DFT results

HSE run on wurtzite aluminum nitride, Zr replacing Al complexed with Be replacing Al finished: (0/+1) thermodynamic transition level above the valence band edge = 0.45 eV, (0/+1) thermodynamic transition level below the conduction band edge = 5.15 eV, (-1/0) thermodynamic transition level above the valence band edge = 5.02 eV, (-1/0) thermodynamic transition level below the conduction band edge = 0.58 eV